Calculated properties

TASK run on interstitial O near the interface of SiO2 on Si0.5Ge0.5(001) strained to Si, 0.8 Å into the Si0.5Ge0.5 from interface 2, bonded to 2 Si at charge 0, bonded to 2 Si at charge -2 (remark: one site in one model; a metastable level in HSE06; the defect moves or rebonds away from this site; its depth differs with its charge; the same calculation in HSE06 missed its lab check) finished: -1/-2 CTL relative to the Si₀.₅Ge₀.₅ VBM = 0.62 eV